Computed values

Mo(acac)3 on Mo(110) precovered with 14.3 × 10¹⁴ Zn atoms/cm², 1.75 nm² cell, acac: acetylacetonate
functional: RPBE//rev-vdW-DF2
remark: the same calculation in rev-vdW-DF2 missed its lab check on clean surfaces; it binds differently on the clean surface
E_ads − E_ads(clean surface), positive if weaker: 2.74 eV

COOH on Rh(111) with 1.3 hfac nm⁻² preadsorbed, 1.57 nm² cell, hfac: hexafluoroacetylacetonate
functional: r²SCAN+rVV10//rev-vdW-DF2
remark: the same calculation in rev-vdW-DF2 missed its lab check on clean surfaces; the slab's lower magnetic state isn't used; the clean surface's cell may differ in width
E_ads − E_ads(clean surface), positive if weaker: -0.21 eV

adsorbed CH3 on Ru(10-15) (cyclopentadienyl precoverage 1.8 nm⁻²), A = 1.69 nm²
functional: r²SCAN+rVV10//rev-vdW-DF2
remark: the same calculation in rev-vdW-DF2 missed its lab check on clean surfaces; the clean surface's cell may differ in width
E_ads − E_ads(clean surface), positive if weaker: -0.02 eV